DFT results

1. amorphous-phase InGaZnO4, In atom (bonded to 5 O; 3.92 Å from the defect) at interstitial H (charge +1; as a hydroxyl; nearest metals Zn at 2.2 Å, In at 2.5 Å, In at 2.6 Å, Ga at 2.6 Å and In at 2.7 Å): LAK on r2SCAN geometries (remark: such values missed their lab check, which had only other elements; a learned potential made the glass) quadrupole coupling C_Q of ¹¹⁵In 236 MHz